Simulation summary

PBEsol gives Sn2Ge2S3Se (Cm, no. 8) (-1% biaxial strain in the (001) plane) an E(ε) − E(0) of 1.185 meV per atom and a mean in-plane stress σ∥ (positive = tensile) of -0.868 GPa.

r2SCAN gives LaAl2Si2 (P-3m1, no. 164) (+2% biaxial strain in the (0001) plane) an out-of-plane strain normal to (0001) of -1.534 %.

PET-MAD-S 1.6 (machine-learned potential) gives YHfP2 (R-3m) (remark: without LO-TO splitting) a highest-frequency Γ mode without LO–TO splitting of 338 1/cm.

PBEsol predicts that Mo2W3C5 (Amm2, no. 38) has a ΔEf of -0.24 eV/atom.

PBEsol gives B1 YN (+1% biaxial strain in the (001) plane) an E(ε) − E(0) of 3.369 meV per atom and a mean in-plane stress σ∥ (positive = tensile) of 3.674 GPa.

HSE06 gives Ti3Mn3IrRh2Sn3 (Imm2, no. 44) (remark: doubtful) an effective mass of electrons of 2.06 m₀.

rMS-RPBEl gives Mg2SeTe (P3m1, no. 156) an average volume per atom of 31.0 A^3/atom.

DD-r2SCANH gives Lu2Si2S7 (C2/m, no. 12) a calculated band-gap energy of 3.08 eV.

PBEsol predicts that Al2PAs (P3m1, no. 156) (+1.2% biaxial strain in the (0001) plane) has a lowest ω_opt(Γ) (< 0 if imaginary) of 83.56 1/cm, a directionally averaged lattice thermal conductivity κL at 300 K of 44.67 W/m·K, a κL (⊥ c, 300 K) of 50.18 W/m·K, a c-axis lattice thermal conductivity at 300 K of 33.65 W/m·K and a κl,avg (300 K, no isotope scattering) of 44.67 W/m·K.

GW (G₀W₀@r2SCAN) predicts that Ba2Sb2O7 (Imma, no. 74) (on the lattice of Sr2Sb2O7) has a calculated band-gap energy of 3.80 eV.

PBEsol predicts that SrIrZnGa (R3m, no. 160) has a lowest ω_opt(Γ) (< 0 if imaginary) of 70.01 1/cm, an ab-plane electron-phonon resistivity at 300 K of 26.23 uOhm cm, a c-axis electron-phonon resistivity at 300 K of 162.9 uOhm cm, a λep of 0.576 and an electron mean free path at 300 K of 4.616 nm.

PBEsol gives Mg3Sc2Rh (P4/mmm, no. 123) (remark: doubtful) a density of states N(E) averaged over approximately EF ± 0.2 eV of 0.538 states/eV per atom.

LDA gives NbAgNi4 (F-43m, no. 216) an average volume per atom of 11.9 A^3/atom.

vdW-DF2 gives Ca2Au3Si (R-3m, no. 166) an average volume per atom of 22.8 A^3/atom.

HSE06 predicts that AgHg2GaTe4 (I-42m, no. 121) (+2.4% biaxial strain in the (001) plane) has an average volume per atom of 33.6 A^3/atom.

TPSSh predicts that Na3NbSe4 (I-43m, no. 217) has an average volume per atom of 26.0 A^3/atom.